Calculated properties

2H β-GaSe by LAK (remark: doubtful: it includes the strain energy of another functional's geometry) -> formation energy -0.69 eV per atom; vs lab value: GaSe (phase not stated): formation enthalpy -146.4 kJ/mol (298 K)
Cd2Zn2Te3Se [#160] by DFT-PBE (remark: doubtful: it includes the strain energy of another functional's geometry) -> formation energy -0.49 eV per atom
ordered WSe1.5Te0.5 [#12] by r2SCAN+D3(BJ) -> formation energy -0.47 eV per atom
HgTe [F-43m] by MACE-MPA-0 (machine-learned potential) -> formation energy -0.19 eV per atom; vs lab value: formation enthalpy -33.9 kJ/mol, or -0.176 eV/atom (298 K)
orthorhombic WTe2 by DFT-PBE (remark: doubtful: it includes the strain energy of another functional's geometry) -> formation energy -0.08 eV per atom; vs lab value: formation enthalpy -38 kJ/mol (single crystal, 298.15 K, fluorine combustion calorimetry)
GeSc2Se3S [#44] by PET-OMAD-S (machine-learned potential) -> formation energy -1.27 eV per atom
HfSn3Zr4S16 [#12] by rev-vdW-DF2 -> formation energy -1.24 eV per atom
As2S3 [#14] by SevenNet-0+D3(BJ) (machine-learned potential) -> formation energy -0.22 eV per atom; vs lab value: formation enthalpy -91.6 kJ/mol (orpiment, 298.15 K)